Calculated properties

Calculations on a complex of a N dopant on an O site and a F dopant on an O site in HfO2 [No. 29] (charge +1, spin 1/2, on the O site with 3 Hf at a mean 2.10 Å and the O site with 3 Hf at a mean 2.10 Å, about C1 symmetry, nucleus: Hf with 6 O at 2.03 to 2.28 Å and 1 N at 2.20 Å, 2.2 Å from the atom with the most spin) with HSE06 (remark: the electron may be partly the host's own; the isotropic part lacks core polarization) yield an isotropic ¹⁷⁷Hf hyperfine coupling a of -20.4 MHz and an axial ¹⁷⁷Hf hyperfine coupling b (A∥ = a + 2b) of -0.45 MHz.